N_O in the Ru(0001)/a-SiO₂/Ru(0001) stack with 1.1 excess O per nm², in amorphous SiO₂, 9.7 Å from the outermost electrode layer at interface 1, site with 2 Si nearest neighbours, areal density 10.5×10¹³ cm⁻² / LAK (remark: one site in one model) / charge state adopted at the electrode's Fermi energy -1 e / Bader electron transfer from the defect to the electrode -0.62 / Bader charge on N -2.38 e